DFT results

With r2SCAN meta-GGA, we obtain for Mn5PdPt4 (space group P4/m) an energy released on F2 uptake of 7.79 eV per molecule and a first-step gravimetric F2 capacity of 1.6 %.